First-principles data

Q: What does r2SCAN give for Sn4Cu2In [R-3m, No. 166]?
A: The formation energy per atom is 0.07 eV/atom.